PBEsol ΔSCF on r²SCAN+rVV10 geometries run on bare CoSi2(111), ending in a Si-Co-Si trilayer, surface Co atom (bonded to 6 Si, and to S of the adsorbate; level with the adsorbate-free surface's top heavy atom) beside reacted SF6 (split into F3S (on Co) and 3 × F (on Si)), coverage 0.91 per nm² (remark: its lab check passed, but had no case like this; its calibration, in a metal, may not carry over; other products may be lower) finished: core-level Co 2p3/2 binding energy (from the Fermi level, calibrated to one measured line) = 779.38 eV
PBEsol ΔSCF on r²SCAN+rVV10 geometries run on bare Co(0001), surface Co atom (bonded to 9 Co, and to 2 Si of the adsorbate; 0.1 Å above the adsorbate-free surface's top heavy atom) beside reacted Si2Cl6 (split into Cl3Si2 (on Co) and 3 × Cl (on Co)), coverage 1.19 per nm² (remark: its lab check passed, but had no case like this; its calibration, in a metal, may not carry over; other products may be lower; about the mean of a spin-split line) finished: core-level Co 2p3/2 binding energy (from the Fermi level, calibrated to one measured line) = 778.36 eV
PBEsol ΔSCF on r²SCAN+rVV10 geometries run on clean Mo(110), Co atom (bonded to 7 C, and to 4 Mo of the surface) of intact adsorbed CoCp2, coverage 0.89 per nm² (remark: its lab check passed, but had no case like this; partly dissociated, with a bond stretched by over 18%; its calibration, in a metal, may not carry over; less sure for a transition metal in a compound) finished: core-level Co 2p3/2 binding energy (from the Fermi level, calibrated to one measured line) = 778.58 eV